Calculated properties

| formula | space group | case | theory | result |
|---|---|---|---|---|
| Co3CuPt | R3m | at a pressure of 10 GPa | PBEsol+DMFT | largest local d moment surviving at long times in the paramagnet 1.137 μ_B; largest instantaneous d-shell magnetic moment 1.717 μ_B; mass enhancement factor 2.589 |
| CrInO2 | C2/m | under biaxial strain of -0.75% in the (010) plane | PBEsol+DMFT | largest local d moment surviving at long times in the paramagnet 2.919 μ_B; largest instantaneous d-shell magnetic moment 3.062 μ_B |
| AgBaCuO4Sr | Pmmm | - | PBEsol+DMFT | largest local d moment surviving at long times in the paramagnet 0.014 μ_B; largest instantaneous d-shell magnetic moment 0.392 μ_B; mass enhancement factor 1.004 |
| Ba6Ni5O15 | R32 | - | PBEsol+DMFT | largest local d moment surviving at long times in the paramagnet 1.924 μ_B; largest instantaneous d-shell magnetic moment 1.950 μ_B |
| RuCoNi2Si8 | R-3m | at 3 GPa | PBEsol+DMFT | largest local d moment surviving at long times in the paramagnet 0.054 μ_B; largest instantaneous d-shell magnetic moment 1.336 μ_B; mass enhancement factor 1.054 |
| CoFe4In2 | R-3m | -1.5% uniaxial deformation along [0001] | PBEsol+DMFT | largest local d moment surviving at long times in the paramagnet 2.148 μ_B; largest instantaneous d-shell magnetic moment 2.508 μ_B |
| Ti2Ag2CoCuAl2 | P-4m2 | - | PBEsol+DMFT | largest local d moment surviving at long times in the paramagnet 0.473 μ_B; largest instantaneous d-shell magnetic moment 1.655 μ_B; mass enhancement factor 1.447 |
| Ge2V | P6222 | - | PBEsol+DMFT | largest local d moment surviving at long times in the paramagnet 0.304 μ_B; largest instantaneous d-shell magnetic moment 1.909 μ_B; mass enhancement factor 1.302 |
| Co5Ni3Pt2 | P3m1 | - | PBEsol+DMFT | largest local d moment surviving at long times in the paramagnet 1.377 μ_B; largest instantaneous d-shell magnetic moment 1.820 μ_B; mass enhancement factor 2.776 |
| AgAl4Mn3 | Pmmm | - | PBEsol+DMFT | largest local d moment surviving at long times in the paramagnet 1.829 μ_B; largest instantaneous d-shell magnetic moment 2.520 μ_B; mass enhancement factor 3.631 |
| Cu2Mn2N | P4/mmm | - | PBEsol+DMFT | largest local d moment surviving at long times in the paramagnet 3.687 μ_B; largest instantaneous d-shell magnetic moment 3.770 μ_B |
| ZnNi3 | I4/mmm | - | PBEsol+DMFT | largest local d moment surviving at long times in the paramagnet 0.239 μ_B; largest instantaneous d-shell magnetic moment 0.994 μ_B; mass enhancement factor 1.918 |
| MnO4Zn3 | Pmmm | - | PBEsol+DMFT | largest local d moment surviving at long times in the paramagnet 4.831 μ_B; largest instantaneous d-shell magnetic moment 4.848 μ_B |
| Br6CdCrTl | P312 | - | PBEsol+DMFT | largest local d moment surviving at long times in the paramagnet 3.150 μ_B; largest instantaneous d-shell magnetic moment 3.325 μ_B |
| Te6TiVZr | Cm | under biaxial strain of -0.8% in the (001) plane | PBEsol+DMFT | largest local d moment surviving at long times in the paramagnet 1.779 μ_B; largest instantaneous d-shell magnetic moment 2.416 μ_B; mass enhancement factor 2.483 |
| O6Pd3Zn | Cmmm | -1.5% strain along [010], no Poisson relaxation | PBEsol+DMFT | largest local d moment surviving at long times in the paramagnet 0.000 μ_B; largest instantaneous d-shell magnetic moment 0.879 μ_B |
| O8S2TlV | C2/m | - | PBEsol+DMFT | largest local d moment surviving at long times in the paramagnet 1.972 μ_B; largest instantaneous d-shell magnetic moment 2.151 μ_B |
| Co2Ni3Pd2 | Imm2 | - | PBEsol+DMFT | largest local d moment surviving at long times in the paramagnet 1.609 μ_B; largest instantaneous d-shell magnetic moment 1.876 μ_B; mass enhancement factor 3.950 |
| GaMg2NiO6 | R3 | in the Mg2PtGaO6 lattice | PBEsol+DMFT | largest local d moment surviving at long times in the paramagnet 0.080 μ_B; largest instantaneous d-shell magnetic moment 1.216 μ_B; mass enhancement factor 1.048 |
| face-centered cubic Ni | - | under biaxial strain of +0.5% in the (110) plane | PBEsol+DMFT | largest local d moment surviving at long times in the paramagnet 0.313 μ_B; largest instantaneous d-shell magnetic moment 1.039 μ_B; mass enhancement factor 2.228 |
| NbO | P-6m2 | - | PBEsol+DMFT | largest local d moment surviving at long times in the paramagnet 0.070 μ_B; largest instantaneous d-shell magnetic moment 1.550 μ_B; mass enhancement factor 1.118 |
| Cr3Fe3Ga2 | Pmmm | - | PBEsol+DMFT | largest local d moment surviving at long times in the paramagnet 2.067 μ_B; largest instantaneous d-shell magnetic moment 2.448 μ_B |
| Co2Hf2InIr2Sn | P-4m2 | - | PBEsol+DMFT | largest local d moment surviving at long times in the paramagnet 1.106 μ_B; largest instantaneous d-shell magnetic moment 1.626 μ_B |
| CrN4Ta4W3 | I4mm | - | PBEsol+DMFT | largest local d moment surviving at long times in the paramagnet 0.099 μ_B; largest instantaneous d-shell magnetic moment 1.841 μ_B; mass enhancement factor 1.056 |